Simulation summary

| Compound | Space group | Case | Method | Remark | Result |
|---|---|---|---|---|---|
| Ni₂Ti₂GeSi(010) surface | No. 11 | 7.3 Å film | r2SCAN meta-GGA | - | density of states within about 0.2 eV of the Fermi energy 0.896 states/eV per atom |
| CrZrTi₃N₅ | No. 8 | - | optB86b-vdW | doubtful: it includes the strain energy of another functional's geometry | formation energy referenced to the C2/m phases of Ti₃Cr₂N₅ and Ti₃Zr₂N₅ 25.19 meV/atom |